DFT results

Calculations on La2SeS3 (Imm2) with hybrid DFT (HSE06) (remark: doubtful: it includes the strain energy of another functional's geometry) yield an enthalpy of mixing ΔH_mix from the Immm end members LaSe2 and LaS2 of -13.93 meV/atom.
With HISS+SOC, we obtain for LaSeS (Cm) (remark: doubtful: it includes the strain energy of another functional's geometry) an enthalpy of mixing ΔH_mix from the Immm end members LaSe2 and LaS2 of 17.72 meV/atom.